First-principles data

According to r2SCAN ΔSCF on r2SCAN+rVV10 geometries, a Sn atom (bonded to 4 Cl, and to 2 O of the surface) of intact adsorbed SnCl4 on amorphous HfO2 with 6.7 OH groups/nm² (coverage 0.84 per nm²) (remark: its lab check passed, but had no case like this; one small patch, and a learned potential made the glass; its calibration, in a metal, may not carry over) has a core-level Sn 3d5/2 binding energy (from the vacuum level of the adsorbate-free surface, calibrated to one measured line) of 491.97 eV.
At the rev-vdW-DF2 level, the reaction Mo(CH2CHCH2)Cp(CO)2* → MoCp(CO)2* + CH2CHCH2* on Mo(321) precovered with 10.8 H per nm² (1.67 nm² cell) (remark: this method missed its lab check on clean surfaces' barriers) shows an energy of the transition state relative to the gas-phase reactant of -2.39 eV.
According to BEEF-vdW on rev-vdW-DF2 geometries, an ordered monolayer of the amine C12H27N (R-NH2 → RNH2*, R = dodecyl) on uncoated GaN(10-10) substrate (2.43 molecules per nm², 2 per cell) (remark: not checked against measurements; protons moved, so the layer isn't quite the equation's product) has a reaction energy per molecule (from the uncoated surface and the gas, negative if favourable) of -2.28 eV.
According to HSE, Ni on Y's site in cubic Y2O3 (space group Ia-3) (charge -2, spin 1/2, on the Y site with 6 O at a mean 2.28 Å, about C1 symmetry, nucleus: Y with 6 O at 2.22 to 2.33 Å, 3.24 Å from the atom with the most spin) has a net spin on the atom (in its Voronoi cell) of -0.012 electrons, a net s spin on the atom (in its PAW sphere) of -0.001 electrons, a net p spin on the atom (in its PAW sphere) of -0.002 electrons and a net d spin on the atom (in its PAW sphere) of -0.007 electrons.
At the RPBE-D3//r2SCAN+rVV10 level, C2H4 on Si(111) terminated by one Cl atom per surface Si atom (coverage 0.87 per nm², intact) (remark: not checked against measurements) shows an adsorption energy (negative if bound) of -0.17 eV.
At the level of a collision-limit estimate on r2SCAN-D4//PBE0-D3(BJ), the gas-phase reaction Cu(Me-amd) → Cu + Me-amd (Me-amd: N,N'-dimethylacetamidinato) (remark: not checked against measurements) shows a log10 of an upper bound on the high-pressure rate constant in s⁻¹ (400 °C) of -2.5.
According to PW6B95-D3(BJ)//ωB97X-D3(BJ), the gas-phase reaction MoH2Cp2 + C6H5OH → MoH2(OC6H5)Cp + CpH (second reactant: a molecular model of a phenolic hydroxyl; surface modeled: an oxidised carbon mask, or a resist) (remark: not checked against measurements) has a reaction enthalpy at 298 K of 152.5 kJ/mol.
According to r2SCAN+rVV10, a short-circuited capacitor of (100)-oriented tetragonal ZrO2 (space group P42/nmc) with (0001)-oriented ruthenium electrodes (8 cation planes thick, clamped to the polar phase's lattice, pseudocubic indices, fourfold axis in the plane along the polar phase's long axis, hcp Ru strained to fit the film, abrupt single-domain model) (remark: not checked against measurements) has a lower principal strain of the electrode to fit the film (positive if tensile) of -5.5 % and a higher principal strain of the electrode to fit the film (positive if tensile) of 3.2 %.
At the HSE06-D3(BJ)//r2SCAN+rVV10 level, the reaction Cl* + H* → HCl(g) (recombinative desorption) at two bonded surface atoms (Ga-Cl and As-H) on otherwise clean (110)-oriented GaAs surface (1.35 nm² cell) (remark: not checked against measurements) shows a reaction energy (to the separated products) of 1.35 eV, a reaction energy (to the adsorbed products, before desorption) of 0.99 eV and a desorption energy of the gaseous product of 0.36 eV.
At the r2SCAN ΔSCF level, an O atom (bonded to 2 Hf at 2.01 to 2.04 Å and 1 Ti at 2.14 Å; 3.0 Å from the defect's centre; 2.1 Å into the monoclinic HfO2(010) from the electrode's outer plane) at Al on Hf's site (3.3 Å into the monoclinic HfO2(010) from the electrode's outer plane) in a stack of TiN(001)/m-HfO2(010)/TiN(001) stack (remark: atoms' shifts narrowly missed their lab check; one small model of the interface; the stack has a lower, rebuilt form; the oxide's binding energies are probably too high) shows a core-level O 1s binding energy (from the Fermi level, calibrated to one measured line) of 530.82 eV.
At the r²SCAN level, antipolar orthorhombic (Pbca) ZrO2 with Zn on 3.12% of the cation sites and W on 3.12% of the cation sites (stress-free, one quasi-random Zr30ZnWO64 cell) (remark: not checked against measurements) shows a shortest edge of the pseudocubic cell of 5.037 Å, a middle edge of the pseudocubic cell of 5.092 Å and a longest edge of the pseudocubic cell of 5.257 Å.
According to r2SCAN with HSE06 band edges, W on B's site in Al7BN8 (space group Cm) (an ordered alloy) has a zero phonon line (electron capture at charge +2) of 3.02 eV, a relaxation energy (electron capture at charge +2) of 0.76 eV, a mean phonon energy (electron capture at charge +2) of 96 meV, a lower bound on the Huang Rhys factor (electron capture at charge +2) of 7.9, a classical barrier to nonradiative capture (electron capture at charge +2) of 1.69 eV and an emission width at 300 K (electron capture at charge +2) of 0.65 eV.
At the HSE06 on r2SCAN geometries level, an In atom (bonded to 6 O at 2.12 to 2.42 Å) in a-In–Ga–Zn–O with cation ratio In:Ga:Zn = 1:4:1 (defect-free, quenched sample 3) (remark: such values missed their lab check, which had only other elements; a learned potential made the glass) shows a quadrupole coupling C_Q of ¹¹⁵In of -110 MHz.
According to harmonic transition-state theory on optB88-vdW//rev-vdW-DF2, the dissociation of adsorbed CH3CH(CH3)OH into adsorbed CH3CH(CH2)OH and H on Rh(111) at an EtCp precoverage of 1.9 nm⁻² (1.57 nm² cell) (remark: the same calculation in rev-vdW-DF2 missed its lab check on clean surfaces' barriers; any barrier to entering the layer is left out; may be too fast, as any rise to the separated fragments isn't counted) has a log10 of the reaction probability per collision from the gas (300 °C, if the layer doesn't block it) of -3.7.
According to RPBE//r2SCAN+rVV10, the reaction Al* + 3 F* + iPrOH(g) → Al vacancy + AlF2(OiPr)(g) + HF(g) at a top Al atom (originally bonded to 6 F) on sixfold-coordinated site on the α-AlF3 (01-12) surface (1.92 nm² cell) (remark: r2SCAN+rVV10 missed its lab check on which materials etch) has an overall reaction energy per atom removed of 3.85 eV.
According to r²SCAN, a pair made of an Al substitutional on Si and the C vacancy (Al_{Si}–V_{C}) in 4H-SiC (space group P63mc) (4H polytype, charge -1, Cs symmetry, atom: the defect's Al, with 3 C as neighbours) (remark: the ground state's spin is unsure) has a single-atom (Einstein) wavenumber (stiffest axis, with all other atoms held) of 444 cm-1, a single-atom (Einstein) wavenumber (middle axis, with all other atoms held) of 385 cm-1 and a single-atom (Einstein) wavenumber (softest axis, with all other atoms held) of 264 cm-1.